Calculated properties

Formula; Space group; Method; Remark; Formation energy per atom [eV atom⁻¹]
RbNaCdO2; C2/c; PBEsol; -; -1.18
rhombohedral Sc6TeO12; R-3; MACE-MPA-0+D3(BJ) (machine-learned potential); -; -3.29
rhombohedral calcium lanthanum rhodium oxide (CaLa2RhO6); R-3; TM; doubtful: it includes the strain energy of another functional's geometry; -2.65
hexagonal zirconium zinc indium carbide (Zr4ZnInC2); P-6m2; HSE06; doubtful: it includes the strain energy of another functional's geometry; -0.73
monoclinic Ag-Cu-Al-Sn compound Ag6Cu3Al2Sn4; C2/m; MACE-MPA-0 (machine-learned potential); doubtful: it includes the strain energy of another functional's geometry; 0.10
Nb4Mo8Ir3Rh; Cm; HSE06; doubtful: it includes the strain energy of another functional's geometry; -0.20
monoclinic Ca-Mg-Tl-Al compound Ca2MgTl4Al2; C2/m; MACE-MPA-0 (machine-learned potential); -; -0.14
monoclinic Sn2Ge7Si3; Cm; r2SCAN; -; 0.10